formula  symmetry  theory  result
BMoO3  P63/mmc  DFT-HSE06  calculated direct gap Eg^dir 3.02 eV; calculated band gap in the presence of spin-orbit coupling 2.80 eV; mass per unit volume 4.11 g cm⁻³
AgAsGa2S2  P63mc  DFT-r2SCAN  bulk elastic modulus 69 GPa